DFT results

When an As-vacancy complex (As_C–Va_C) in cubic carbon [Fd3̄m, no. 227] (charge -1, atom: As with 6 C at 1.99 Å, part of the defect) is calculated with PBEsol ΔSCF on r2SCAN geometries (remark: such values missed their lab check), the As 3d core-level binding energy shift relative to substitutional As on the C site in charge state +1 is -3.19 eV.
When Fe-doped, O-deficient tetragonal Hf₀.₅Zr₀.₅O₂ (P42/nmc) with Fe on 18.8% of cation sites and compensating vacancies on 4.69% of O sites (stress-free, Hf₁₃Zr₁₃Fe₆O₆₁ SQS supercell, one configuration) is calculated with DFT-PBEsol (remark: the same calculation in r2SCAN+rVV10 missed its lab check; the tetragonal cell is distorted, and is tetragonal only on average; the gap is narrow, which makes responses unsure), the direction-averaged clamped-strain static permittivity is 33.8, the lowest principal static dielectric constant at constant strain is 24.8, the intermediate principal static dielectric constant at constant strain is 34.1 and the highest principal static relative permittivity at constant strain is 42.6.
When perovskite-type SrTiO₃ ((110) film at +3% biaxial strain, space group Cc, pseudocubic axes a ≤ b) is calculated with r2SCAN+rVV10 (remark: this method missed its lab check; the cell is polar, so this may be a frozen ferroelectric's response; r2SCAN+rVV10 missed a lab check of how strain shifts anatase's soft mode; omits the quantum motion that keeps real SrTiO3 non-polar), the frequency of the soft mode polarized along a is 77 1/cm, the frequency of the soft mode polarized along b is 77 1/cm, the soft-mode wavenumber along c is 66 1/cm, the a-axis soft-mode contribution normalized to the a-axis ionic dielectric constant is 0.10, the soft-mode fraction of the ionic dielectric constant along b is 0.10 and the soft-mode fraction of the ionic dielectric tensor component ε_ion,cc is 0.25.
When solid Ni(tmeda)(acac)2 (molecular crystal, space group Pc, 2 formula units per primitive cell) is calculated with PBE0-D4//rev-vdW-DF2 (remark: the same calculation in rev-vdW-DF2 missed its lab check on differences between like compounds), the vibrationless sublimation energy Δ_subE at 0 K is 104.8 kJ/mol, the latent heat of sublimation at 298 K, estimated by subtracting 2RT from the static energy is 99.9 kJ/mol and the D4 vdW part of the vibrationless sublimation energy is 121.6 kJ/mol.
We ran rev-vdW-DF2//r2SCAN+rVV10 on the removal of one surface atom as AuBr(g) on initially unpassivated gold (100) surface with bromine adsorbed to an areal density of 3.0 atoms/nm² (surface area of 1.34 nm² per cell) (remark: not checked against measurements; an upper bound) and found that its E_rem, lowest value among the sites found, any ligands sourced from the surface is 3.34 eV.
We ran DFT-PBEsol on Mn in place of Cu at the Σ = 5 (310) symmetric tilt grain boundary (tilt axis [001]) in θ-CuAl₂ (Γ = 1/0.91 atoms/nm²) (remark: not checked against measurements) and found that its change in Griffith work of interfacial separation per solute atom (Rice-Wang, negative if embrittling), solute at the energetically preferred site on either fracture surface is 0.53 eV.
We ran RPBE + transition-state theory with r2SCAN vibrations on Rh2Si [Pnma] (stoichiometric crystal) (remark: the same calculation in r2SCAN missed its lab check on diffusion in compounds; a lower path may exist) and found that its activation energy for net-transport (not tracer) diffusion of Si along the b axis at 300 °C is 3.56 eV, its log10 of the mass-transport (non-tracer) diffusion coefficient of Si along the b axis in cm²/s at 100 °C is -48.5, its log10 of the mass-transport (non-tracer) diffusion coefficient of Si along the b axis in cm²/s at 300 °C is -31.7 and its log10 of the mass-transport (non-tracer) diffusion coefficient of Si along the b axis in cm²/s at 400 °C is -27.1.
When an O atom (bonded to 1 In and 2 Ga; 3.17 Å from the defect) at an O vacancy (charge +2; the missing O was bonded to 2 In and 1 Ga; nearest metals In at 2.1 Å, Ga at 2.5 Å, In at 2.6 Å, In at 3.2 Å and In at 3.3 Å) in amorphous oxide of In and Ga in the atomic ratio 1:1 is calculated with DFT-r2SCAN (remark: not checked against measurements; a learned potential made the glass; includes a lasting rearrangement of the glass; without the cell's charged background, about 0.2 eV higher per unit of positive charge; with the core hole its sign may differ), the initial-state O 1s core-level binding energy shift relative to the O average in the defect-free film is 0.55 eV and the O 1s binding energy shift without final-state effects, relative to the same atom in the absence of the defect is 0.35 eV.
We ran TASK on an O vacancy with added NH near the interface of amorphous Al2O3 on amorphous InGaZnO4 (1.5 Å into the amorphous InGaZnO4 from interface 1) (remark: one site in one model; shallow levels aren't counted; the passivant doesn't stay bonded at the defect; includes a wider rearrangement of the stack) and found that its equilibrium charge state for EF = E_VBM of a-InGaZnO₄ is 4 e and its q at EF = E_CBM of amorphous InGaZnO₄ is 0.00 e.
We ran RPBE//rev-vdW-DF2 on CHNH* decomposition to CNH* + H* on the Si termination of C49-TiSi₂(021) in the a < c < b cell setting and found that its barrier height from the adsorbed reactant to the transition state is 0.88 eV.
When the overall reaction Co(CO)₄(g) + 2 SiH₄(g) = CoSi₂(s) + 4 CO(g) + 4 H₂(g) is calculated with r2SCAN+rVV10//rev-vdW-DF2 (remark: this method missed its lab check, putting depositions too far uphill), the electronic reaction energy ΔEr is 0.83 eV, the Gibbs reaction energy at 200 °C, all gases at 1 bar each is -2.26 eV, the Gibbs reaction energy at 300 °C, all gases at 1 bar each is -2.84 eV and the Gibbs reaction energy at 400 °C, all gases at 1 bar each is -3.43 eV.
When the aqueous cleavage of the Si-O bond of Si(OSiH3)F2-OSiH3 (a cluster model of SiO2) by water (helped by H2SO4) (3 further explicit waters, etchant at 1 mol/L, its parts already together, associative path) is calculated with r2SCAN-D4/SMD//B3LYP-D4 (remark: this method missed its lab check), the Gibbs free energy of the reactant complex relative to the separated reactants at 25 °C is 31.3 kJ/mol, the Gibbs energy of activation Δ‡G for TS1 measured from the isolated reactants (formation of the Si-O bond, 25 °C) is 55.9 kJ/mol, the free energy of intermediate 1 (adduct) at 25 °C with respect to the separated reactants is 45.6 kJ/mol, the ΔG(TS2, 2 H transfers) vs. separated reactants at 25 °C is 45.0 kJ/mol, the second-intermediate free energy referenced to the free reactants (adduct, 25 °C) is 48.7 kJ/mol and the free energy of the third transition state (Si-O bond breaking) with respect to the isolated reactants at 25 °C is 58.6 kJ/mol.
When the Ge–Co complex (Ge_Si–Coᵢ) in diamond cubic elemental silicon (charge +1, spin 1, about C2v symmetry, nucleus: Si with 4 Si at 2.36 to 2.39 Å and 1 Co at 2.73 Å, 2.73 Å from the atom with the most spin) is calculated with r2SCAN on HSE06 geometries, the Voronoi spin population of the atom is -0.006 electrons.
When interstitial F next to interstitial H in monoclinic ZrO2 [P21/c] (charge -1, spin 1/2, about C1 symmetry, nucleus: Zr with 7 O at 2.06 to 2.28 Å, 3.34 Å from the atom with the most spin) is calculated with DFT-HSE06 (remark: hardly checked against measurements for such a metal; this charge is never the stable one; the orbital term is left out, and may be large; the isotropic part lacks core polarization), the ⁹¹Zr dipolar hyperfine term T (A∥ = a_iso + 2T) is -1.13 MHz.
When polar orthorhombic HfO₂ (No. 29) with 9.38% of the anions replaced by N and 4.69% of the O sites vacant to balance charge (mechanically free, Hf₃₂O₅₅N₆ cell, monodomain, long axis as 1, polarization as 3, sign of P taken from the fluorite reference) is calculated with r2SCAN+rVV10 (remark: not checked against measurements), the piezoelectric stress coefficient e33 is -0.19 C m⁻², the piezoelectric stress coefficient e31 is -0.65 C m⁻², the piezoelectric stress coefficient e32 is -0.87 C m⁻², the piezoelectric stress coefficient e15 is 0.03 C m⁻² and the piezoelectric stress coefficient e24 is 0.73 C m⁻².
We ran DFT-HSE06 on interstitial H near the interfaces of HfO₂ on an interfacial SiO₂ layer on Si(110) (2.7 Å into the amorphous SiO2 from interface 3, the second interface of SiO2 with HfO2, bonded to 1 O at charge +1, bonded to 1 Hf at charge -1) (remark: one site in one model; its depth differs with its charge; this method missed its lab check; includes rebonding) and found that its mass-weighted displacement ΔQ between charge states +1 and -1 is 11.9 amu^½ Å.
When a single F-for-O substitution in amorphous-phase InGaZnO₄ (threefold O site in the pristine host with Ga at 1.82 Å and In at 2.10 and 2.11 Å, EF = EC, ½F₂ and ½O₂ as references) is calculated with DD-PBE0 (remark: a learned potential made the glass; not checked against measurements; one site in one model), the charged-state formation energy (q = +1) is -0.78 eV.
We ran PBEsol ΔSCF on HSE06 geometries on an O atom (bonded to 3 Al at 1.77 to 2.09 Å; 0.4 Å into the amorphous Al2O3 from the interface) in a stack of a-Al₂O₃-coated a-In₃GaZn₂O₈ (remark: atoms' shifts narrowly missed their lab check; one small model of the interface; includes this model's interface dipole) and found that its O 1s binding energy shift relative to the average inside the amorphous In₃GaZn₂O₈ is 0.85 eV, its initial-state contribution to the O 1s core-level shift relative to the mean line inside the amorphous In₃GaZn₂O₈ is -0.26 eV and its final-state contribution to the O 1s core-level shift relative to the mean line inside the amorphous In₃GaZn₂O₈ is 1.11 eV.
We ran r2SCAN+rVV10 on the reaction Al* + 3 F* + 2 Hacac(g) → Al vacancy + AlF(acac)2(g) + 2 HF(g) at a top Al atom (originally bonded to 4 F and 2 O) on glassy AlOF (1.39 nm² cell of a rebuilt version of the surface) (remark: this method missed its lab check on which materials etch; one site of one small amorphous model) and found that its net reaction energy per atom removed is 4.48 eV.
When H interstitial in amorphous In-Ga-Zn-O (In:Ga:Zn = 1:1:2) (model 3 (162 atoms/cell), Fermi level at EC, reservoir ½H₂) is calculated with HSE06 (relaxed in HSE06) (remark: a learned potential made the glass; the activation energy is too high, to judge by measurements), the formation energy of the most stable site plus percolation barrier for migration, charge +1 is 0.20 eV.
When an O vacancy next to 2 substitutional N on 2 neighboring O sites, near the interface of amorphous Al₂O₃ on amorphous InGaZn₄O₇ (in the amorphous Al₂O₃, 0.1 Å away from interface 1) is calculated with HISS (remark: one site in one model; a metastable level in HSE06; the defect moves or rebonds away from this site; includes a wider rearrangement of the stack; the same calculation in HSE06 missed its lab check), the thermodynamic transition level ε(+3/+2) relative to the valence band maximum of amorphous InGaZn₄O₇ is 2.53 eV, the thermodynamic transition level ε(+2/+1) relative to the valence band maximum of amorphous InGaZn₄O₇ is 3.26 eV and the thermodynamic transition level ε(+1/0) relative to the valence band maximum of amorphous InGaZn₄O₇ is 1.63 eV.
We ran r2SCAN+rVV10 on diethylzinc adsorbed on a full inhibitor layer of (dimethylamino)trimethylsilane (bound by SiMe3(NMe2) → SiC5H14N* + ½ H2; 2.0 per nm²), less one molecule per cell, on bare Mo(110) (1.54 nm² cell) (remark: not checked against measurements) and found that its molecular ΔE_ads (negative for binding) is -2.04 eV.
When an F atom (in F2S; bonded to S; one of 2 alike) of reacted SF4 (split into F2OS (with O from the slab, with no bond to the surface), HF (with H from the slab, with no bond to the surface) and F (on Al)) on amorphous Al₂O₃ surface at a coverage of 7.2 OH per nm² (at a coverage of 0.90/nm²) is calculated with r2SCAN on r2SCAN+rVV10 geometries (remark: one small patch, and a learned potential made the glass; the surface is metastable, as it has a lower form; other products may be lower), the atoms-in-molecules (AIM) charge on F in the ground state is -0.68 e, the final-state partial charge on F from Bader analysis, including the charge of the core hole is 0.04 e and the extra electrons in the adsorbate's Bader volumes with the core hole relative to the ground state (overestimate of charge transfer) is 0.22.
We ran binary-encounter-Bethe (BEB) theory on Hartree-Fock orbitals with an ωB97M-V threshold on gaseous WCl5(PMe3) (name: pentachloro(trimethylphosphine)tungsten) (remark: not checked against measurements; its ionization threshold is unsure; Hartree-Fock's electronic state may differ from DFT's) and found that its Maxwellian electron-impact ionization rate coefficient at Te = 2 eV is 5.6e-16 m³/s, its Maxwellian electron-impact ionization rate coefficient at Te = 3 eV is 5e-15 m³/s, its Maxwellian electron-impact ionization rate coefficient at Te = 5 eV is 3.6e-14 m³/s and its Maxwellian electron-impact ionization rate coefficient at Te = 10 eV is 2e-13 m³/s.
When NH* on Co(0001) is calculated with rev-vdW-DF2, the nearest surface Co distance from adsorbate N is 1.85 angstrom and the internal N-H bond length of the adsorbate is 1.03 angstrom.
We ran r2SCAN+rVV10 on the reaction Si-O + H2O → Si-OH + H-O of one molecule with one Si-O bond in amorphous Si₄₀O₇₀ (SiOₓ, x = 1.75) (reacted configuration for one typical 1.63 Å bond, starting first shell of attacked Si: 4 O, of departing O: 2 Si, starting angle at O 139°) (remark: the glass is a bond-switching model; other bonds change too) and found that its leaving-group distance d(Si–O_lg) at the attacked Si is 2.67 angstrom, its separation between the Si under attack and the incoming molecule's O is 1.67 angstrom, its O–H distance (O from the molecule, H the transferred atom) is 3.21 angstrom and its interatomic distance between the departing O and the migrating H is 0.97 angstrom.
When the (100)-oriented 180° domain wall in tetragonal PbTiO₃ (ε11 = ε22 = -2%, P ∥ x3) is calculated with DFT-r2SCAN (remark: the same calculation in r2SCAN+rVV10 missed its lab check), the 2ξ from tanh fit of the wall profile is 2.1 angstrom.
We ran r2SCAN+rVV10//rev-vdW-DF2 on the reaction NH3* + Cl* → NH2* + HCl* on Cu(111) (remark: the same calculation in rev-vdW-DF2 missed its lab check; the top lies below the separated reactants or products) and found that its reaction barrier referenced to the separately adsorbed reactants is 1.83 eV.
We ran DFT-PBEsol on Zr substituting for Si in 4H-carborundum (4H, Si(k) site, neutral charge state) (remark: from a small supercell, whose images affect the defect strongly) and found that its on-site spring constant k_min of zirconium in the most compliant direction is 21.5 eV/Å², its Zr self-force constant in the principal direction of intermediate stiffness is 26.1 eV/Å² and its maximum principal value of the onsite force-constant tensor Φii of the zirconium atom is 26.1 eV/Å².
When (CH₃)₃CNH₂* → CH₃C(CH₂)(CH₃)NH₂* + H* on W(110) is calculated with rev-vdW-DF2, the dTS(C-H), breaking bond is 1.50 angstrom, the magnitude of the imaginary vibrational wavenumber at the saddle point, slab kept rigid is 1062 1/cm, the Q_ads^TS (Bader, net) is -0.31 e and the zero-point energy correction to the forward activation energy is -0.15 eV.
We ran transition-state theory on r2SCAN+rVV10 on the reaction [C4H10N]H* + RuO4 → [C4H10N]ORuO2(OH)* at a full inhibitor layer of butylamine (bound by BuNH2 → C4H11N*; 1.7 per nm²), less one molecule per cell, on amorphous Si₃N₄ surface with 4.3 NH₂ nm⁻² and 4.3 NH nm⁻² (1.16 nm² surface unit cell, gas-phase pressure of 10 Pa) (remark: not checked against measurements; a higher saddle may lie on the way; a lower path may exist; an unconfirmed saddle; its edge-sharing tetrahedra may be unusually reactive; one patch of a glass that a learned potential made; the adsorbed precursor is ionized, so this holds only at about one per cell; the slab has a lower form; with estimated vibrations) and found that its Arrhenius activation energy of the reaction from the adsorbed state at 250 °C is 0.87 eV, its log10 of the prefactor of the reaction from the adsorbed state in s⁻¹ at 250 °C is 11.2 and its log10 of the rate constant from the adsorbed state in s⁻¹ at 250 °C is 2.8.
When the reaction Ir(acac)(CO)2* + O* → Ir(CH3C(O)CC(CH3)O)(CO)2* + OH* on Ir(111) precovered with 5.0 O per nm² (1.61 nm² cell, acac: acetylacetonate) is calculated with rev-vdW-DF2 (remark: this method missed its lab check on clean surfaces' barriers), the reaction barrier referenced to the separately adsorbed reactants is 1.78 eV.